According to GGA-PBE, a neutral Sc monovacancy (VSc) in spinel MnSc₂Se₄ (28-atom cell) has a total magnetic moment per cell of 17 Bohr magnetons and a highest spin magnetic moment among all atomic sites of 4.114 Bohr magnetons.
According to GGA-PBE, a neutral P monovacancy (VP) in ordered Ga₀.₅Al₀.₅P [P4̄m2] (32-atom cell) (remark: doubtful) has a total magnetic moment per cell of 0.473 Bohr magnetons and a highest spin magnetic moment among all atomic sites of 0.041 Bohr magnetons.